At the DSH level, a neutral missing P atom (VP) in Al₃P₂Sb [Imm2] (calculated in a cell of 54 atoms) (remark: doubtful) shows a net spin magnetization integrated over the cell of 1 μB.
According to PET-OMAD-S (machine-learned potential), the Nb₄GeC₂Sb (11-20) surface [P-6m2] (6.5 Å thin film) has an E_surf of 2.20 J m⁻².